Formula; Case; Functional; Result
reactant complex of the gas-phase protolysis MoH2Cp2 + CH3CH(CH3)OH → MoH(CH3CH(CH3)O)Cp2 + H2; spin singlet; ωB97X-D3(BJ); "d(Mo–H) for the bond broken by the reaction 1.68 Å; molybdenum-hydrogen bond order from Mayer analysis for the bond that the reaction breaks 0.82; d(H–O) for the bond broken by the reaction 0.98 Å; hydrogen-oxygen bond order from Mayer analysis for the bond that the reaction breaks 0.92; r_Mo–O (bond formed during the reaction) 3.70 Å; bond order (Mayer) of the Mo–O bond formed on going from reactants to products 0.00"
protonolysis reaction MoHCl₃(g) + H₂(g) → MoH₂Cl₂(g) + HCl(g); -; ωB97X-D3(BJ); "newly formed Mo–H bond distance in product 1 1.67 Å; first-product Mayer bond order for the newly created Mo–H bond 0.98; q_Hirshfeld(Mo) in product 1 0.56 e; d(H–Cl) of the new bond in the second product 1.28 Å; Mayer bond order between the newly bonded H and Cl atoms in the second product 0.99"
the reactant complex of the gas-phase reaction MoH2Cp2 + Si(OCH3)(OSiH3)3 → MoH(OSi(OSiH3)3)Cp2 + CH4; "singlet; second reactant: a molecular model of a methoxy group; surface modeled: silica"; ωB97X-D3(BJ); "d(Mo–H) for the bond broken by the reaction 1.67 Å; molybdenum-hydrogen bond order from Mayer analysis for the bond that the reaction breaks 0.80; d(C–O) for the bond broken by the reaction 1.42 Å; carbon-oxygen bond order from Mayer analysis for the bond that the reaction breaks 0.86; r_Mo–O (bond formed during the reaction) 4.25 Å; bond order (Mayer) of the Mo–O bond formed on going from reactants to products 0.00"